{"compound": "clean Mo(110) vs. SiOCH modelled as methylated a-SiO₂ with 2.8 Si-CH₃/nm² and 1.4 OH/nm²", "system": "initial uptake of MoCl5 after the inhibitor butanal (100 Pa; a full layer wherever it stays), p_precursor = 10 Pa", "method": "transition-state theory on rev-vdW-DF2//r2SCAN+rVV10 (no better than guessing on published processes)", "remark": "this method missed its lab check on sticking probabilities; first steps on ideal surfaces, not a film's selectivity; one patch of a glass that a learned potential made; the limits are for a further step that takes 1 s or no time; the slab may have a lower form; this approach missed its lab check on selectivity; uptake on Mo(110) is rough", "lower limit of log10 of the uptake rate on Mo(110) over that on SiOCH (400 °C)": -4.7, "lower limit of log10 of the uptake rate on Mo(110) over that on SiOCH (550 °C)": -6.3, "upper limit of log10 of the uptake rate on Mo(110) over that on SiOCH (400 °C)": -1.0, "upper limit of log10 of the uptake rate on Mo(110) over that on SiOCH (550 °C)": -0.8}